Calculated properties

Cr3GaTiSe8 (R3m), parallel spins by AM05 => density of states within about 0.4 eV of the Fermi level 0.266 states/eV per atom, spin polarisation near the Fermi level 79.78 %, largest spin moment on one atom 2.840 μB
Ag3NbP2Cl2 (Fmm2) by SevenNet-0 (machine-learned potential) (remark: doubtful: it includes the strain energy of another functional's geometry) => formation energy -0.24 eV per atom
RuW3C2N2 (P3m1) by r2SCAN => density of states within about 0.2 eV of the Fermi level 0.464 states/eV per atom
SnH2F2 (C2/c), at 4 GPa by r2SCAN+D3(BJ) (remark: doubtful) => electron effective mass 0.80 electron masses
CoAuAgSn2 (P3m1), ferromagnetic by PBEsol => density of states within about 0.4 eV of the Fermi level 0.459 states/eV per atom, largest spin moment on one atom 0.053 μB
Mg2Ti3O8 (C2/m) by OFR2 => calculated band gap 2.65 eV
HfZr2Pt4Bi4 (Aem2) by PBEsol (remark: doubtful: the gap is so narrow that the bands may be inverted) => electron effective mass 0.22 electron masses
W2TiMoTe8 (P3m1), uniaxially strained by +1.6% along [1-100] by r2SCAN+rVV10 => mean transverse strain -0.353 %
ordered Cd0.4Hg0.2Zn0.4Te (R3m), R3m configuration, 20% heteroatomic pairs by PBEsol => volume 31.8 Å³ per atom
RbBiCl6 (R-3m) by r2SCAN (remark: doubtful) => hole mass (harmonic mean over directions) 1.795 m_e
Ca2RuO4 (I4/mmm) by LDA => density of states within about 0.2 eV of the Fermi level 0.429 states/eV per atom
AgCu3Sn3 (I4mm) by HSE12s => calculated band gap 0.00 eV
scheelite LiLuF4 by PET-MAD-S 1.6 (machine-learned potential) => formation energy -4.04 eV per atom
Ta6FeP2 (P-62m), [1-100]–[11-20] shear strain: +3.38% by LDA => density of states within about 0.2 eV of the Fermi level 0.704 states/eV per atom
C14H4Br6N4 (P-1) by PET-MAD-S 1.6+D3(BJ) (machine-learned potential) (remark: without LO-TO splitting) => highest zone-center phonon 3193 cm⁻¹
Sr3Ta2O3S4 (P63) by optB86b-vdW => density of states within about 0.4 eV of the Fermi level 0.282 states/eV per atom
NiAs-type PdTe, [1-100]–[0001] shear strain: +2.25% by WC => density of states within about 0.2 eV of the Fermi level 0.493 states/eV per atom, mean Fermi velocity 5.819 10⁵ m/s
ordered K0.25Cs0.75I (Cmmm) by r2SCAN-L => volume 54.3 Å³ per atom
Ag3AsSe3 (R3c), in the Ag3AsS3 lattice by r2SCAN => electron effective mass 0.29 electron masses
NiPtZn10 (Imm2) by HSE06 (remark: doubtful: it includes the strain energy of another functional's geometry) => formation energy -0.21 eV per atom
ordered In1.5Al0.5NAs (Pmm2) by HSE06 => density of states within about 0.2 eV of the Fermi level 0.096 states/eV per atom
PdNi5 (P-62m) by SevenNet-0 (machine-learned potential) => lowest optical phonon at the zone centre (negative if imaginary) 118.5 cm⁻¹
NbV2C2 (R-3m), in the HfV2C2 lattice by PBEsol => density of states within about 0.2 eV of the Fermi level 0.573 states/eV per atom
Mn2Ga5 (P4/mbm), -1.5% biaxial strain in the (001) plane by r2SCAN (remark: doubtful) => energy relative to the unstrained cell 4.924 meV/atom